Computed values

Calculations on K3Br2I [P-6m2] with DFT (PBEsol) yield a formation energy of -1.74 eV per atom.
With MACE-MPA-0 (machine-learned potential), we obtain for Sn5Ge7 [C2] an elastic Debye temperature of 186.4 K.